DFT results

HSE12 gives SnHg3S4 (tin mercury sulfide) [P-43m] an atomic volume of 27.7 Å³/atom.
r²SCAN+rVV10 predicts that ordered TlI0.5Cl0.5 [Amm2] (-0.5% biaxial strain in the (001) plane) has an atomic volume of 34.3 Å³/atom.